Computed values

Formula & System & Method & Remark & Result \\
\hline
the gas-phase reaction AlI3 → AlI2 + I & - & r2SCAN-D4//PBE0-D3(BJ) & not checked against measurements & enthalpy change for the reaction at 298 K 309.1 kJ/mol \\
gas-phase reaction Nb(NtBu)(OiPr)3 → Nb(NtBu)(OH)(OiPr)2 + propene & - & ωB97M(2)//PBE0-D3(BJ) & not checked against measurements & ΔH(298 K) of reaction 79.1 kJ/mol \\
gas-phase reaction P(NMe2)3 → PH(NMe2)2 + MeN=CH2 & - & PBE0-D3(BJ) & not checked against measurements & ΔH(298 K) of reaction 122.1 kJ/mol; entropy change of the reaction at 298 K and 1 bar 181 J/(mol K) \\
gas-phase reaction Al(CH3)3 + Si(NH2)4 → Al(CH3)2(NH2) + Si(CH3)(NH2)3 & second reactant: a molecular model of an amino group; surface modeled: silicon nitride & r2SCAN-D4//ωB97X-D3(BJ) & not checked against measurements & molar reaction enthalpy ΔrH at T = 298 K -30.9 kJ/mol \\
gas-phase reaction AlH3(NMe3) + NH3 → AlH2(NH2)(NMe3) + H2 & - & PBE0-D3(BJ) & not checked against measurements & ΔH(298 K) of reaction -61.0 kJ/mol; entropy change of the reaction at 298 K and 1 bar -21 J/(mol K) \\
gas-phase reaction HfCpCl3 → HfCpCl2 + Cl & - & PBE0-D3(BJ) & not checked against measurements & enthalpy change for the reaction at 298 K 483.7 kJ/mol; ΔrS(298 K, 1 bar) 158 J/(mol K) \\
the gas-phase reaction Cu(hfac)(vtms) → Cu(vtms) + hfac & hfac: hexafluoroacetylacetonate, vtms: vinyltrimethylsilane, SiC5H12 & RPBE//PBE0-D3(BJ) & not checked against measurements & enthalpy change for the reaction at 298 K 428.2 kJ/mol \\
gas-phase reaction Fe(iPr-amd)3 + H2O → Fe(OH)(iPr-amd)2 + HiPr-amd & iPr-amd: N,N'-diisopropylacetamidinato & r2SCAN-D4//PBE0-D3(BJ) & not checked against measurements; a ground state's spin is unsure & ΔH(298 K) of reaction 7.6 kJ/mol \\
homogeneous gas reaction SiH2(CH3)2 + Br → SiH(CH3)2 + HBr (abstraction by Br) & - & r2SCAN-D4//ωB97X-D3(BJ) & - & molar reaction enthalpy ΔrH at T = 298 K 8.8 kJ/mol \\
gas-phase reaction Al(C2H5)2(acac) → Al(CH3C(O)CHC(CH2)O)(C2H5) + C2H6 & acac: acetylacetonate & ωB97M-V//PBE0-D3(BJ) & not checked against measurements & enthalpy change for the reaction at 298 K 94.0 kJ/mol \\
the gas-phase reaction P(NEt2)3 + H2O → P(NEt2)2(OH) + HNEt2 & - & ωB97M-V//PBE0-D3(BJ) & not checked against measurements & ΔH(298 K) of reaction -24.0 kJ/mol; ΔG (298 K, 1 bar) -38 kJ/mol; ΔG (500 K, 1 bar) -49 kJ/mol; ΔG (700 K, 1 bar) -59 kJ/mol \\
gas-phase reaction CH3CH2OH → C2H4 + H2O & - & r2SCAN-D4//PBE0-D3(BJ) & not checked against measurements & enthalpy change for the reaction at 298 K 58.4 kJ/mol \\
gas-phase reaction ZrEtCl3 → ZrHCl3 + C2H4 & - & CCSD(T)//PBE0-D3(BJ) & not checked against measurements & ΔH(298 K) of reaction 136.3 kJ/mol \\
gas-phase reaction AlH2(dmap) → AlH2 + dmap & dmap: 1-dimethylamino-2-propoxide & PBE0-D3(BJ) & not checked against measurements & enthalpy change for the reaction at 298 K 544.6 kJ/mol; ΔrS(298 K, 1 bar) 195 J/(mol K) \\
the gas-phase reaction SiH3(SH) → SiH2 + H2S & - & CCSD(T)//PBE0-D3(BJ) & not checked against measurements & ΔH(298 K) of reaction 272.1 kJ/mol \\
gas-phase formation of Ti(CH3O)F3 and HF from TiF4 and CH3OH by protonolysis & - & PBE0-D3(BJ)//ωB97X-D3(BJ) & the same calculation in ωB97M-V missed its lab check on transition metals' reaction enthalpies & molar reaction enthalpy ΔrH at T = 298 K 17.7 kJ/mol \\
gas-phase reaction As(OEt)3 + NH3 → As(NH2)(OEt)2 + EtOH & - & r2SCAN-D4//PBE0-D3(BJ) & not checked against measurements & ΔH(298 K) of reaction 31.5 kJ/mol \\
gas-phase reaction Sc(NEtMe)3 → Sc(NHMe)(NEtMe)2 + C2H4 & - & r2SCAN-D4//PBE0-D3(BJ) & not checked against measurements & ΔH(298 K) of reaction 85.6 kJ/mol \\
gas-phase reaction B(OtBu)3 + NH3 → B(NH2)(OtBu)2 + tBuOH & - & PBE0-D3(BJ) & not checked against measurements & ΔH(298 K) of reaction 34.9 kJ/mol; entropy change of the reaction at 298 K and 1 bar 51 J/(mol K) \\
reaction WF6(g) + SiH2Cl2(g) → W(SiHCl2)F5(g) + HF(g) & - & CCSD(T)//ωB97X-D3(BJ) & not checked against measurements & molar reaction enthalpy ΔrH at T = 298 K 154.5 kJ/mol \\
the gas-phase abstraction ZrF4 + H → ZrF3 + HF & - & CCSD(T)//ωB97X-D3(BJ) & the same calculation in ωB97M-V missed its lab check on transition metals' reaction enthalpies & molar reaction enthalpy ΔrH at T = 298 K 86.9 kJ/mol \\
the gas-phase reaction Zr(N(CH3)2)4 + HOSiH2OSiH2OH → Zr(OSiH2OSiH2OH)(N(CH3)2)3 + HN(CH3)2 & second reactant: a molecular model of a pair of neighbouring silanols; surface modeled: silica & PBE0-D3(BJ)//ωB97X-D3(BJ) & not checked against measurements; a species has a lower, rearranged form & molar reaction enthalpy ΔrH at T = 298 K -117.3 kJ/mol \\
gas-phase reaction NiCp2 + NH3 → NiCp(NH2) + CpH & - & ωB97M(2)//PBE0-D3(BJ) & not checked against measurements & ΔH(298 K) of reaction 149.0 kJ/mol \\
gas-phase reaction W(NtBu)2H(NMe2) → W(NtBu)2 + HNMe2 & - & PBE0-D3(BJ) & not checked against measurements & ΔH(298 K) of reaction 332.3 kJ/mol; entropy change of the reaction at 298 K and 1 bar 166 J/(mol K) \\